| formula | symmetry | system | theory | remark | result |
|---|---|---|---|---|---|
| TiLa2SrO6 | C2/m, #12 | - | PBEsol | - | formation energy -3.25 eV per atom |
| 8H-ZnS | P6_3mc, #186 | (10-10)-plane biaxial strain: -2.4% | PBEsol | - | energy relative to the unstrained cell 9.735 meV/atom; mean in-plane stress, positive in tension -3.421 GPa |
| TiPtAuAg | I-4m2 | - | WC | - | density of states within about 0.2 eV of the Fermi level 1.028 states/eV per atom; mean Fermi velocity 1.537 10⁵ m/s |
| Sr2LiNa3O4 | Cm, #8 | (100)-plane biaxial strain: -1% | r2SCAN | - | lowest optical phonon at the zone centre (negative if imaginary) 100.3 cm⁻¹; mean electronic relative permittivity 3.111; long-wavelength refractive index (mean over directions) 1.764 |
| B11 TiAg | P4/nmm | - | TM | - | density of states within about 0.2 eV of the Fermi level 0.433 states/eV per atom |
| SnAgScS3 | Cmc2_1, #36 | - | PBEsol | - | bulk modulus 42 GPa |
| Hg4S2SeTe | I-4, #82 | - | LDA | without LO-TO splitting | highest zone-center phonon frequency 270 cm⁻¹ |
| Ba2GaSbO6 | Fm-3m | - | r2SCAN+D3(BJ) | - | computed band gap 1.26 eV |
| Cs3H2F | P-3m1, #164 | - | PBEsol+D3(BJ) | doubtful: it includes the strain energy of another functional's geometry | formation energy -1.09 eV per atom |
| ZnSiN2 | I-42d, #122 | (001)-plane biaxial strain: +0.5% | PET-OMAD-S (machine-learned potential) | - | energy relative to the unstrained cell 0.420 meV/atom; mean in-plane stress, positive in tension 1.315 GPa |
| CsAuMnTe2 | Cmme | on the lattice of CsAuHgTe2 | r2SCAN | - | largest spin moment on one atom 4.571 μB |
| V4NbTi | F-43m, #216 | - | WC | - | volume 14.6 Å³ per atom |